DFT results

crystal & space group & system & theory & remark & result \\
\hline
cubic AuAl$_2$ & #225 & S$_{\mathrm{i}}$ defect, most stable site, S replaces Au and kicks it off its lattice site, S bonded to 4 Al, displaced Au off-lattice & DFT-r2SCAN & - & Bader charge of S -1.77 e; Bader volume of S 28.1 Å³ \\
bare GaN(10-10) & - & S atom (in F3S; bonded to 3 F, and to N of the surface) of reacted SF6 (split into F3S (on N), F (on N) and 2 × F (on Ga)), coverage 1.01 per nm² & r2SCAN on r2SCAN+rVV10 geometries & other products may be lower & Bader charge of S (ground state) 2.27 e \\